BO_ads → B_ads + O_ads on CoSi(100), Co/Si-terminated by harmonic transition-state theory on r2SCAN+rVV10//rev-vdW-DF2 (remark: the same calculation in rev-vdW-DF2 missed its lab check on barriers; the energy of spin polarization is rev-vdW-DF2's; the slab's lower magnetic state isn't used) => log10(kf/s⁻¹) at 200 °C -4.7, log10(kf/s⁻¹) at 300 °C -1.6, log10(kf/s⁻¹) at 400 °C 0.5, log10 of the site-normalized backward rate constant in s⁻¹ at unit coverages, 300 °C 10.8
bond-scission step CH3C(O)2CHC(CH3)O(a) → acac(a) + O(a) on the Ru(0001) slab, acac: acetylacetonate by harmonic transition-state theory on optB88-vdW//rev-vdW-DF2 (remark: the same calculation in rev-vdW-DF2 missed its lab check on barriers) => log10(kf/s⁻¹) at 200 °C 11.6, log10(kf/s⁻¹) at 300 °C 12.0, log10(kf/s⁻¹) at 400 °C 12.2, log10 of the site-normalized backward rate constant in s⁻¹ at unit coverages, 300 °C 1.7
the reaction CCCHO* → CHCC* + O* on Cu(111) by harmonic transition-state theory on optB88-vdW//rev-vdW-DF2 (remark: the same calculation in rev-vdW-DF2 missed its lab check on barriers) => log10(kf/s⁻¹) at 200 °C -4.8, log10(kf/s⁻¹) at 300 °C -1.9, log10(kf/s⁻¹) at 400 °C 0.1, log10 of the site-normalized backward rate constant in s⁻¹ at unit coverages, 300 °C 5.8
surface reaction CH3C(CH)CH_ads → CH3CCH_ads + CH_ads on Mo3Si(110), Si termination by harmonic transition-state theory on RPBE//rev-vdW-DF2 => log10(kf/s⁻¹) at 200 °C -0.5, log10(kf/s⁻¹) at 300 °C 1.8, log10(kf/s⁻¹) at 400 °C 3.3, log10 of the site-normalized backward rate constant in s⁻¹ at unit coverages, 300 °C 8.4
surface reaction NH3(ads) + I(ads) → NH2(ads) + HI(ads) on Rh(111) by harmonic transition-state theory on RPBE//rev-vdW-DF2 (remark: only an estimate, as no saddle converged) => log10 of the forward rate constant in s⁻¹ at 200 °C, per site at unit coverages -13.0, log10 of the forward rate constant in s⁻¹ at 300 °C, per site at unit coverages -8.4, log10 of the forward rate constant in s⁻¹ at 400 °C, per site at unit coverages -5.2, log10 of the site-normalized backward rate constant in s⁻¹ at unit coverages, 300 °C 8.7
reaction Mo(CH2CHCH2)Cp(CO)2* → MoCp(CO)2* + CH2CHCH2* on Mo(110) by harmonic transition-state theory on RPBE//rev-vdW-DF2 (remark: it probably has a faster way to split; only an estimate, as no saddle converged) => log10(kf/s⁻¹) at 200 °C 11.5, log10(kf/s⁻¹) at 300 °C 11.7, log10(kf/s⁻¹) at 400 °C 11.9, log10 of the site-normalized backward rate constant in s⁻¹ at unit coverages, 300 °C -2.0, log10 of the reaction probability per gas-surface collision at 300 °C 0.0
transfer of one chlorine atom from AlCl3* to the surface, leaving AlCl2*, on Al/Ni-terminated NiAl(110) at an initial coverage of 12.8 Al* per nm², periodic surface cell of 0.94 square nanometres by harmonic transition-state theory on rev-vdW-DF2 (remark: this method missed its lab check on clean surfaces' barriers; the barrier may be too high, as the path starts above the reactants' lowest state; the surface itself rearranges; may be too fast, as any rise to the separated fragments isn't counted) => log10(kf/s⁻¹) at 200 °C 7.5, log10(kf/s⁻¹) at 300 °C 8.5, log10(kf/s⁻¹) at 400 °C 9.1, log10 of the reaction probability per gas-surface collision at 300 °C 0.0
the reaction Al(C2H5)3Cl* → Al(C2H5)3* + Cl* on Al-terminated Al3Ti(110) by harmonic transition-state theory on r2SCAN+rVV10//rev-vdW-DF2 (remark: the same calculation in rev-vdW-DF2 missed its lab check on barriers; only an estimate, as no saddle converged; a reactant or product has no intact minimum; further bonds break past the saddle) => log10(kf/s⁻¹) at 200 °C 8.1, log10(kf/s⁻¹) at 300 °C 9.1, log10(kf/s⁻¹) at 400 °C 9.7
surface reaction WO2Br_ads → WOBr_ads + O_ads on single-crystal W(110) by harmonic transition-state theory on RPBE//rev-vdW-DF2 => log10(kf/s⁻¹) at 200 °C 11.5, log10(kf/s⁻¹) at 300 °C 11.8, log10(kf/s⁻¹) at 400 °C 12.0, log10 of the site-normalized backward rate constant in s⁻¹ at unit coverages, 300 °C 4.6
*CH3CCH → *CH2CCH + *H on RuAl(100) (Al-terminated) by harmonic transition-state theory on optB88-vdW//rev-vdW-DF2 (remark: the same calculation in rev-vdW-DF2 missed its lab check on barriers; the program warned about an electronic state) => log10(kf/s⁻¹) at 200 °C -1.8, log10(kf/s⁻¹) at 300 °C 0.7, log10(kf/s⁻¹) at 400 °C 2.5
reaction Mo(N(CH3)2)3* → Mo(N(CH3)2)2* + N(CH3)2* on Mo/N-terminated β-Mo2N(001) by harmonic transition-state theory on RPBE//rev-vdW-DF2 (remark: the program warned about an electronic state) => log10(kf/s⁻¹) at 200 °C 4.6, log10(kf/s⁻¹) at 300 °C 6.1, log10(kf/s⁻¹) at 400 °C 7.2, log10 of the site-normalized backward rate constant in s⁻¹ at unit coverages, 300 °C 9.6
surface reaction SiH2F_ads → SiH2_ads + F_ads on single-crystal Ir(211) by harmonic transition-state theory on RPBE//rev-vdW-DF2 (remark: a pose with a barely broken bond is lower) => log10(kf/s⁻¹) at 200 °C 3.2, log10(kf/s⁻¹) at 300 °C 4.8, log10(kf/s⁻¹) at 400 °C 6.0
dissociation step Al(CH3CH(CH2)CH3)I_ads → Al(CH3CH(CH2)CH3)_ads + I_ads at the Al/Sc-terminated (111) face of Al3Sc by harmonic transition-state theory on r2SCAN+rVV10//rev-vdW-DF2 (remark: the same calculation in rev-vdW-DF2 missed its lab check on barriers) => log10(kf/s⁻¹) at 200 °C 12.0, log10(kf/s⁻¹) at 300 °C 12.1, log10(kf/s⁻¹) at 400 °C 12.2, log10 of the site-normalized backward rate constant in s⁻¹ at unit coverages, 300 °C 10.7
the reaction SiI* → I* + Si* on Si-terminated NiSi2(111) by harmonic transition-state theory on rev-vdW-DF2 (remark: this method missed its lab check on barriers; the saddle is mainly another motion than the bond's breaking) => log10(kf/s⁻¹) at 200 °C 9.1, log10(kf/s⁻¹) at 300 °C 9.6, log10(kf/s⁻¹) at 400 °C 10.0, log10 of the site-normalized backward rate constant in s⁻¹ at unit coverages, 300 °C 6.3
breakup of surface-bound CCC into adsorbed C2 and a C adatom on the Si-terminated (011) face of PtSi (unit cell edges b < a < c) by harmonic transition-state theory on optB88-vdW//rev-vdW-DF2 (remark: the same calculation in rev-vdW-DF2 missed its lab check on barriers; the surface itself rearranges; the barrier may be too low, as DFT didn't follow the whole path) => log10(kf/s⁻¹) at 200 °C -13.9, log10(kf/s⁻¹) at 300 °C -9.1, log10(kf/s⁻¹) at 400 °C -5.7
splitting of cyclo[C(CHCH3)CHCHCHCH] into cyclo[C(CHCH2)CHCHCHCH] and atomic hydrogen on silicon-terminated IrSi(011) (all species adsorbed, axes b < a < c) by harmonic transition-state theory on r2SCAN+rVV10//rev-vdW-DF2 (remark: the same calculation in rev-vdW-DF2 missed its lab check on barriers) => log10(kf/s⁻¹) at 200 °C 1.4, log10(kf/s⁻¹) at 300 °C 3.4, log10(kf/s⁻¹) at 400 °C 4.8, log10 of the site-normalized backward rate constant in s⁻¹ at unit coverages, 300 °C 4.5, log10 of the reaction probability per gas-surface collision at 300 °C 0.0